Simulation summary

Formula	Case	Functional	Remark	Result
gaseous Ge(OH)2	name: dihydroxogermanium	binary-encounter-Bethe (BEB) theory on Hartree-Fock orbitals with an ωB97M-V threshold	not checked against measurements	total electron ionization cross section at 100 eV 6.46 Å²; total electron ionization cross section at 200 eV 5.32 Å²; total electron ionization cross section at 500 eV 3.22 Å²; total electron ionization cross section at 1000 eV 1.98 Å²
amorphous In-Ga-Zn oxide (In:Ga:Zn = 1:1:4)	In atom (neighbours O at 2.10, 2.11, 2.12, 2.12 and 2.18 Å; nearest metal Zn at 2.98 Å; 4.72 Å from the defect) at an O vacancy (charge +1; the missing O was bonded to 4 Zn; nearest metals Zn at 1.8 Å, Zn at 1.9 Å, Zn at 2.0 Å, Zn at 3.0 Å and Zn at 3.3 Å)	DFT (r2SCAN)	a learned potential made the glass; it may ionize in a larger cell; this form is never the stable one in HSE06	s-orbital spin population in the atom's PAW sphere 0.006 electrons; spin-up minus spin-down p occupancy of the atom's PAW sphere 0.000 electrons; spin-up minus spin-down d occupation in the atom's PAW sphere 0.001 electrons